First-principles data

Rb2HgTe2 (#72) | r2SCAN+rVV10 | CBM effective mass 1.00 m₀
Rb2HgPdBr6 (#139) | r2SCAN+rVV10 | CBM effective mass 0.40 m₀
CaZn2Br6·6H2O (#12) | r2SCAN+rVV10 | CBM effective mass 0.40 m₀
C16H14OS (#7) | r2SCAN+rVV10 | CBM effective mass 5.10 m₀
alpha-LiSiON | r²SCAN | CBM effective mass 0.52 m₀
AcTaS4 (#141) | r2SCAN+rVV10 | CBM effective mass 0.71 m₀
ordered NaBa0.5Sr0.5Br3 (#146) | r2SCAN+rVV10 | CBM effective mass 0.37 m₀
Ba4CoRe2O12 (#166) | r2SCAN+U | CBM effective mass 2.30 m₀
K3Ce3ZrS8 (#166) | r2SCAN+rVV10 | CBM effective mass 0.96 m₀
BaSr2In2O6 (#139) | r²SCAN | CBM effective mass 0.38 m₀
Tl2GeTeO6 (#146) | r2SCAN+rVV10 | CBM effective mass 0.99 m₀
CaCuF5 (#15) | r²SCAN | CBM effective mass 4.80 m₀